Calculated properties

Task: estimate the LDA result for Ni$_2$Co$_3$ (space group No. 166).
Answer: density of states within about 0.2 eV of the Fermi level 1.067 states/eV per atom, spin polarisation near the Fermi level -68.65 % and largest spin moment on one atom 1.598 μB